Computed values

When willemite-II N4Si3 (-3% biaxial strain in the (111) plane) is calculated with PBE0@PBE, the calculated bandgap is 6.15 eV. In the lab, unstrained N4Si3 (amorphous) shows a band gap of 5.0 eV (approximate value).
We ran HSE06@PBE on rhombohedral AlGaIn2S6 (space group R3, No. 146) (R3 order with 88% unlike pairs) and found that its calculated bandgap is 1.76 eV.